Fe-Co-Ni compound FeCo3Ni12 (Amm2) | hybrid DFT (HSE06) (remark: doubtful: it includes the strain energy of another functional's geometry) | enthalpy of mixing ΔH_mix from the I4/mmm end members CoNi3 and FeNi3 -3.692 meV atom⁻¹